Within hybrid DFT (HSE06), Zn substituting for In in SrAu2In (space group R-3m) (1 in 8) is found to have a density of states within about 0.4 eV of the Fermi level of 0.387 states/eV per atom.